First-principles data

With DFT-LDA, we obtain for Nb6NiBi2 in P-62m a DOS within ~0.2 eV of E_F of 0.912 states/eV per atom.

Calculations on MnRu2Sb in Fm-3m with r2SCAN meta-GGA yield a net spin moment of 1.02 μB per atom.